[r²SCAN] RuHf₂N₃ (space group #71), using the Hf₂NbN₃ cell parameters: lowest optical phonon at the zone centre (negative if imaginary) = -114.8 cm⁻¹
[PET-OMat-S+D3(BJ) (machine-learned potential)] MoCs₂OF₅ (space group #107): shear modulus (Hill average) = 4.63 GPa, Young's modulus (Hill average) = 12.57 GPa, elastic constant C11 = 21.85 GPa, elastic constant C12 = 11.77 GPa, elastic constant C13 = 11.47 GPa, elastic constant C33 = 19.48 GPa
[vdW-DF3-opt1] CdSbP (space group #24) (remark: doubtful: it includes the strain energy of another functional's geometry): formation energy = 0.00 eV/atom
[rev-vdW-DF2] 1T-PdSe₂ (space group #164): lowest optical phonon at the zone centre (negative if imaginary) = 111.7 cm⁻¹
[HSE] Rh₃Zr (space group #221), using the TiRh₃ cell parameters: computed band gap = 0.00 eV
[GGA-PBEsol] Zn₄NiY (space group #187): lowest optical phonon at the zone centre (negative if imaginary) = 77.95 cm⁻¹, resistivity from phonons at 300 K (in the basal plane) = 30.47 μΩ cm, resistivity from phonons at 300 K (along c) = 19.84 μΩ cm, electron-phonon coupling constant λ = 0.511, electrons' mean free path at 300 K = 5.256 nm
[r2SCAN+SOC] InHf₈ (space group #139) (remark: doubtful: it includes the strain energy of another functional's geometry): formation energy = -0.06 eV/atom
[PET-MAD-S 1.6 (machine-learned potential)] Al₂TiSi (space group #63) (remark: without LO-TO splitting): highest zone-center phonon frequency = 418 cm-1
[GGA-PBEsol] MnRh (space group #166) (remark: not the ground state; doubtful): lowest optical phonon at the zone centre (negative if imaginary) = 104.0 cm⁻¹
[HSE] CdPb₃S₂Se₂ (space group #160): computed smallest direct gap = 1.005 eV
[AM05] Cu₂BaSb₂ (space group #129): density of states within about 0.2 eV of the Fermi level = 0.348 states/eV per atom
[optB88-vdW] CuNi₃ (space group #166): net magnetic moment = 0.37 μB/atom
[HSE] AuRb₅O₂Te (space group #123), using the K₅AuO₂Te cell parameters: computed band gap = 2.32 eV
[r²SCAN] InGaAl2N4 (space group P-42m), +1% biaxial strain in the (001) plane: volume = 11.9 Å³/atom
[MS0] InAgSeS (space group #6): computed band gap = 0.00 eV
[GGA-PBEsol] Al₅As₂Sb₃ (space group #44): volume = 26.5 Å³/atom